La2Sn2O5Se2 (space group I4/mmm) by B3PW91 → theoretical energy band gap 1.06 eV